| formula | symmetry | theory | remark | ΔE relative to the I4mm configuration [meV per atom] |
|---|---|---|---|---|
| In1 N5 Sc3 Y1 | Cmmm, #65 | revPBE | doubtful: it includes the strain energy of another functional's geometry | 5.225 |
| YSc2In2N5 | Cmcm | r2SCAN+rVV10 | doubtful: it includes the strain energy of another functional's geometry | 3.044 |